Simulation summary

Task: estimate the r2SCAN result for neutral V_Sr in Sr4In2N in #141 (lattice site 8e, (x, y, z) = (0, 0.25, 0.13), at the Sr-rich chemical potential).
Answer: unrelaxed defect formation energy 3.19 eV

Task: estimate the r2SCAN result for the (111) surface of Ti6Ir7Al16 in Fm-3m (ending in 3 Al over Al and, on the other side, ending in 3 Ti over 3 Al).
Answer: γ_avg 1.85 J/m² and tensile surface stress averaged over both faces and all in-plane directions 1.3 N/m

Q: What does r2SCAN give for the (001) surface of BaPdIn2Sn in I4mm (ending in half a plane of Ba over Pd)?
A: The E_vac − EF is 1.72 eV.

Task: estimate the r2SCAN with HSE06 band edges result for C on As's site in Be2Si2AsP3 in C2.
Answer: acceptor ionization energy (-/0) 0.06 eV and (-/0) thermodynamic transition level below the conduction band edge 1.62 eV

Task: estimate the r2SCAN with HSE06 band edges result for Al_Mg in melilite-type Sr2MgGe2O7 (under the most favorable growth conditions for the defect).
Answer: defect formation enthalpy with the Fermi energy at midgap -1.25 eV

Task: estimate the r2SCAN with HSE06 band edges result for Na_i in zinc-blende GaAs in #216 (under the most favorable growth conditions for the defect).
Answer: formation energy in the +1 charge state with the Fermi level at the valence band maximum 0.53 eV and formation energy in the 0 charge state with the Fermi level at the valence band maximum 1.88 eV

Q: What does r2SCAN give for the Cu_i–Mg_Al pair in α-Al2O3 (remark: Mg_Al–Cu_i can rearrange into a lower defect)?
A: The metastable acceptor ionization energy (-/0) is 7.18 eV.

Q: What does r2SCAN with HSE06 band edges give for Al on Zn's site in BaZn3V2O8(OH)2 in R-3m (remark: further charges may be stable; By its imaginary polar vibration the perfect crystal would distort at 0 K, and these numbers are for the undistorted form)?
A: The unpaired electron count at charge +1 is 0.00 and the unpaired electron count at charge 0 is 1.

Q: What does r2SCAN give for the (010) surface of YAlSi in Cmcm (ending in half a plane of Al over Si)?
A: The surface formation energy is 1.48 J/m².

Q: What does r2SCAN give for a random solid solution of CuGaSe0.75S1.25 in #122?
A: The average nearest-neighbor distance d(Cu–S) is 2.29 Å, the average nearest-neighbor distance d(Cu–Se) is 2.42 Å, the average nearest-neighbor distance d(Ga–S) is 2.31 Å and the average nearest-neighbor distance d(Ga–Se) is 2.41 Å.

Task: estimate the r2SCAN with HSE06 band edges result for V_Fe in FePS in #14 (under the most favorable growth conditions for the defect) (remark: further charges may be stable).
Answer: defect formation enthalpy with the Fermi energy at midgap 2.66 eV

Task: estimate the r2SCAN result for the (2 0 1) surface of Dy2O3 in #206 (terminated by O over Dy, DyO2, 2 O and O, from the bulk band edges) (remark: 4f levels left out).
Answer: electron affinity χ 1.64 eV

Q: What does r2SCAN give for the (1 1 0) surface of Y2Co3Al9 in #63 (terminated by Al over YCo2Al5)?
A: The E_vac − EF is 4.32 eV.

Q: What does r2SCAN with HSE06 band edges give for V_O in SrZrO3 in #62 (Wyck. 4c, x/a = 0.48, y/b = 0.25, z/c = 0.57) (remark: further charges may be stable)?
A: The (+/2+) thermodynamic transition level above the valence band edge is 3.60 eV, the (+/2+) thermodynamic transition level below the conduction band edge is 1.71 eV, the (0/+) thermodynamic transition level above the valence band edge is 4.55 eV and the donor ionization energy (0/+) is 0.76 eV.

Q: What does r2SCAN+rVV10 with HSE06 band edges give for Mg_Cu in TlCuThSe3 in #63 (under the most favorable growth conditions for the defect) (remark: further charges may be stable)?
A: The formation energy in the +1 charge state with the Fermi level at the valence band maximum is -0.19 eV and the formation energy in the 0 charge state with the Fermi level at the valence band maximum is 1.83 eV.

Task: estimate the HSE06 result for the (0001) surface of delafossite LuAgO2 in #166 (terminated by a half layer of Ag over O, from the bulk band edges).
Answer: electron affinity χ 1.14 eV

Task: estimate the r2SCAN with HSE06 band edges result for O_i in SrCa5O6 in #12 (under the most favorable growth conditions for the defect).
Answer: formation energy in the 0 charge state with the Fermi level at the valence band maximum 1.99 eV, formation energy in the -1 charge state with the Fermi level at the valence band maximum 5.37 eV and formation energy in the -2 charge state with the Fermi level at the valence band maximum 8.45 eV

Q: What does r2SCAN give for the (0 0 1) surface of LaYCuSi3 in #69 (terminated by a half layer of La over 2 Si)?
A: The vertical relaxation of surface lanthanum (negative towards the centre of the slab) is -0.12 Å.

Task: estimate the HSE06 result for the V_La–Si_La pair in A-type La2O3 (remark: the host may rearrange around Si_La–v_La(0); Si_La–v_La can rearrange into a lower defect; the host may rearrange around v_La(0)).
Answer: E_bind (neutral pair from neutral constituents, energy cost of separating the pair) 4.04 eV

Task: estimate the HSE06 result for Zr on Si's site next to interstitial Cu in alpha-quartz SiO2 in P3221.
Answer: metastable (0/+) thermodynamic transition level above the valence band edge 6.07 eV and metastable donor ionization energy (0/+) 1.71 eV

Q: What does HSE06 give for N_O in BaPdTeO6 in #149?
A: The acceptor ionization energy (-/0) is 2.55 eV and the (-/0) thermodynamic transition level below the conduction band edge is 0.77 eV.

Q: What does r2SCAN give for the (1 0 0) surface of PtAsP in #198 (terminated by AsP over Pt, from the bulk band edges)?
A: The ionization potential (IP) is 5.57 eV.

Task: estimate the r2SCAN+rVV10 result for the (0 1 1) surface of Ba2Bi3 in #71 (terminated by a half layer of Bi over Ba).
Answer: vertical relaxation of surface bismuth (negative towards the centre of the slab) -0.44 Å

Q: What does r2SCAN with HSE06 band edges give for interstitial Cu in Mg2PN3 in Cmc21?
A: The (+/2+) thermodynamic transition level above the valence band edge is 0.92 eV and the (+/2+) thermodynamic transition level below the conduction band edge is 4.14 eV.